Q: What does vdW-DF2 give for Zr(NMe2)4 adsorbed on bare TiN(100) (coverage 0.86 per nm², intact)?
A: The shortest Zr-N bond length between adsorbate and surface is 2.41 Å.